According to one-shot HSE06 on r2SCAN+rVV10 orbitals and geometries, a free-standing ZrO2 slab (parent phase: antipolar orthorhombic Pbca, orientation: (001), cation layers: 6) (hkl in the 10.1 × 5.3 × 5.1 Å cell setting, NH-for-O substitution at 2 per 53 Å² on each face) (remark: not checked against measurements; sensitive to the arrangement of H; the k-mesh can miss a band edge) has an electron affinity (from the bulk band edge, mean of both faces) of 2.25 eV.
At the r2SCAN+rVV10 level, an unsupported (001) slab of rutile GeO2 (space group P42/mnm) containing 10 cation layers (2×2 lateral supercell (A = 78 Å²), top and bottom surfaces each carrying 8 H2O) (remark: not checked against measurements; sensitive to the arrangement of H; the k-mesh can miss a band edge) shows an electron affinity (from the bulk band edge, mean of both faces) of 3.80 eV.
According to one-shot HSE06 on r2SCAN+rVV10 orbitals and geometries, an unsupported orthorhombic TiO2(100) film (α-PbO2 type, Pbcn, 6 cation layers) (Miller indices referred to a 4.5 × 5.5 × 4.9 Å cell, 3 H2O adsorbed per 27 Å² surface cell on each side) (remark: not checked against measurements; some molecules are loosely bound and turn easily; sensitive to the arrangement of H; one-shot gaps come out too wide in this compound; the k-mesh can miss a band edge) has an electron affinity (mean of both faces) of 3.29 eV and a calculated band gap (counting any surface states) of 4.79 eV.
According to HSE06 on r2SCAN+rVV10 geometries, an unsupported (010) nanosheet comprising 5 cationic layers of m-HfO2 (P21/c) (clean slab) (remark: not checked against measurements; the k-mesh can miss a band edge) has an electron affinity (from the bulk band edge, mean of both faces) of 3.33 eV.
According to one-shot HSE06 on r2SCAN+rVV10 orbitals and geometries, a free-standing (112) film of 8 cation layers cut from tetragonal (P42/nmc) Hf0.5Zr0.5O2 (indexed on a 3.6 × 3.6 × 5.2 Å cell, Hf and Zr in alternate planes, with 1 NH3 taken up on each face per 37 Å² cell) (remark: not checked against measurements; it may have no barrier to the lower form; sensitive to the arrangement of H; only metastable; the k-mesh can miss a band edge) has an electron affinity (from the bulk band edge, face with the higher vacuum level) of 2.05 eV and an electron affinity (from the bulk band edge, face with the lower vacuum level) of 1.92 eV.
According to one-shot HSE06 on r2SCAN+rVV10 orbitals and geometries, a free-standing (110) film of 6 cation layers cut from rutile (P42/mnm) TiO2 (2×1 cell, bare, doped with 1 La for Ti and 1 F for O per 38 Å² cell, dopants in the outermost cation layer) (remark: not checked against measurements; one-shot gaps come out too wide in this compound; the k-mesh can miss a band edge) has an electron affinity (face near the dopants) of 1.78 eV, an electron affinity (far face) of 4.41 eV and a calculated band gap (counting any surface states) of 3.93 eV.
According to one-shot HSE06 on r2SCAN+rVV10 orbitals and geometries, an unsupported (110) slab of rutile TiO2 (space group P42/mnm) containing 6 cation layers (Ca-doped on Ti sites in a 2×1 cell, 1 Ca and 1 O vacancy per 38 Å² cell, bare, dopants in the outermost cation layer) (remark: not checked against measurements; one-shot gaps come out too wide in this compound; the k-mesh can miss a band edge) has an electron affinity (face near the dopants) of 3.40 eV, an electron affinity (far face) of 4.42 eV and a calculated band gap (counting any surface states) of 3.90 eV.
According to r2SCAN+rVV10, a freestanding (001)-oriented film of θ-phase Al2O3 (C2/m, 6 cation layers thick) (indexed to lattice parameters 11.8, 2.9 and 5.6 Å, clean slab with relaxed in-plane lattice vectors, areas of the bulk-truncated slab) (remark: not checked against measurements; the k-mesh can miss a band edge) has an electron affinity (from the bulk band edge, mean of both faces) of 4.63 eV.